A surface Ru atom (bonded to O and 9 Ru, and to Zn of the adsorbate; 1.1 Å below the adsorbate-free surface's top heavy atom; one of 3 alike) beside the adsorbed product of the step ZnEt2 → ZnEt* + Et* on O(2×2)/Ru(0001) surface with hcp-site O at 1/4 ML coverage (coverage 0.99 per nm²) was studied in r2SCAN+rVV10 (remark: the product may have lower forms), where its bond length Ru-O equals 2.02 Å, its shortest bond length Ru-Ru equals 2.58 Å, its longest bond length Ru-Ru equals 2.84 Å and its bond length Ru-Zn (to the adsorbate) equals 2.63 Å.